At the DFT-PBEsol level, a 2D sheet of Fe2PCl (-1% uniaxial strain along a shortest lattice vector) (remark: doubtful: the cells may differ in a second way, such as a distortion that only some of them made, so their differences needn't come from the stated change) shows an average nearest-neighbour interatomic distance of 2.292 Å, a distance between the outermost atomic planes of 3.130 Å, a minimum first-shell distance around Fe of 2.261 Å, a longest center-to-vertex distance in the Fe coordination polyhedron of 2.430 Å and a lateral strain ε_lat (in-plane) of 2.242 %.
According to PBE0@PBE, HgZn3S3Se in P3m1 has a theoretical VBM–CBM gap of 2.50 eV.
According to BLYP+D3, CdMgCl4 in C2/m (remark: without LO-TO splitting) has a highest phonon wavenumber at q = 0 (without LO–TO splitting) of 300 cm^-1.
At the DFT-PBE level, KAgPdBr4 in Pmmm shows an electron effective mass m* of 0.73 m_e.
At the PBE+U level, Cd2MnO3 in Immm shows an E_form of -1.55 eV atom⁻¹.
At the DFT-PBEsol level, Mn2CoPd in P4/mmm (-2% uniaxial strain along [001]) shows a density of electronic states g(E) within roughly 0.2 eV on either side of the Fermi level of 0.582 states/eV per atom, a ⟨vF⟩ of 3.252 10⁵ m/s, a spin polarization near the Fermi level of 54.91 %, a largest local magnetic moment (spin contribution) of 3.427 Bohr magnetons, an E_strained − E_unstrained of 2.153 meV/atom and an applied uniaxial stress (σ > 0 for tension) of -2.686 GPa.
According to DFT (LDA), Al2NP in P3m1 (+2.25% shear strain between [0001] and [1-100]) has a wavenumber of the lowest-lying optical phonon at the Brillouin zone centre (negative if imaginary) of 146.4 cm^-1.
According to DFT-PBEsol, ScGaSi2O7 in C2 (at 15 GPa) has an average volume per atom of 10.0 Å³/atom.
According to MACE-MPA-0 (machine-learned potential), Li2TaBiN4 in C2/m has a bulk modulus K of 105 GPa.
According to DFT-PBEsol, Sc4Y3N7 in Cm has a theoretical VBM–CBM gap of 0.00 eV.
At the DFT-PBE level, ZnSiSb2 in P3m1 (+3.6% uniaxial strain along [0001]) shows a ⟨ε⊥⟩ of -0.626 %.
At the DFT-r2SCAN level, YNbO4 in P-4m2 shows a wavenumber of the lowest-lying optical phonon at the Brillouin zone centre (negative if imaginary) of -205.5 cm^-1.
At the AM05 level, MgCd2Se3 in P6_3mc shows a bulk modulus K of 48 GPa.
At the DFT-PBE level, BaSi2 in P4_332 shows a mass density of 4.170 g cm⁻³, an average nearest-neighbour interatomic distance of 2.772 Å, an a-axis length of 6.755 Å and an average distance from the Ba site to its 8 nearest neighbors of 3.406 Å. Experiment gives it a = 6.715 Å (SrSi2 type). Experiment gives BaSi2 (orthorhombic BaSi2 type, Pnma) a density of 3.54 g/cm³.
According to rVV10, Co2Au3In3 in P3m1 (-1.5% uniaxial strain along [0001]) has an average volume per atom of 21.6 Å³/atom.
According to DFT-PBE, wurtzite ZnO in P63mc (+2% uniaxial strain along [0001], other dimensions held) (remark: doubtful) has a static relative permittivity of 11.7. In the lab, unstrained ZnO (P63mc) shows a static permittivity of 9.26.
At the DFT (LDA) level, In2AlPSb2 in I-4m2 shows a wavenumber of the lowest-lying optical phonon at the Brillouin zone centre (negative if imaginary) of 50.06 cm^-1.
According to DFT-PBE, a sheet of ZnCl2 (+2% biaxial strain in its plane) has a valence band maximum below the vacuum level of 7.97 eV.
According to DFT (LDA), CSi5 in P3m1 has a density of electronic states g(E) within roughly 0.2 eV on either side of the Fermi level of 0.131 states/eV per atom.
At the DFT-PBEsol level, Ga5AlAs6 in R3 (+2.4% biaxial strain in the (0001) plane) shows an average volume per atom of 23.6 Å³/atom.
According to optB88-vdW, MoSnTe4 in P2/m has an average volume per atom of 30.9 Å³/atom.
At the DFT-PBEsol level, Fe3Ni in Pm-3m (on the lattice of Fe3Pt) (remark: doubtful) shows a magnetic moment per atom of 2.11 μB per atom.
According to SevenNet-0 (machine-learned potential), Y2PTe2S in P-3m1 (remark: doubtful: it relaxed to a cell whose proportions differ from the given one's by over 8%) has a G_VRH of 32.21 GPa, a VRH Young's modulus of 84.36 GPa, a C11 of 105.8 GPa, a C12 of 40.58 GPa, a C13 of 66.63 GPa and a C33 of 118.6 GPa.
At the vdW-DF-cx level, Nb2WRuO8 in Cmm2 (remark: doubtful: it includes the strain energy of another functional's geometry) shows an E_form of -2.26 eV atom⁻¹.
At the DFT-PBEsol level, LiInS2 in I-42d (on the lattice of LiInSe2) shows a theoretical minimum direct band gap of 1.926 eV. When unstrained LiInS2 (Pna21) is measured, the band gap is 3.57 eV (298 K).
At the PBE0 level, NaLaHfTiO6 in F-43m shows a theoretical minimum direct band gap of 4.690 eV.
At the MACE-MPA-0 (machine-learned potential) level, In8PAs7 in I-42m (+1.5% biaxial strain in the (110) plane) shows an average volume per atom of 29.8 Å³/atom.
At the DFT-PBE level, C15 ZrCr2 in Fd-3m shows a density of electronic states g(E) within roughly 0.2 eV on either side of the Fermi level of 0.663 states/eV per atom.
According to DFT-r2SCAN, Cd2SnGeAs4 in Fmm2 has a total-energy difference E − E(ordered I-4) of 40.88 meV/atom.
At the DFT-PBEsol level, Hf2TiSiO8 in Cmm2 shows a theoretical VBM–CBM gap of 2.06 eV.
According to DFT (LDA), Ba3P in P6_3/mcm has a wavenumber of the lowest-lying optical phonon at the Brillouin zone centre (negative if imaginary) of 22.62 cm^-1.
At the DFT-PBE level, InGa3Al2N6 in Cm (+1% biaxial strain in the (001) plane) shows an E_strained − E_unstrained of 2.306 meV/atom and a mean biaxial stress (tension positive) of 3.046 GPa.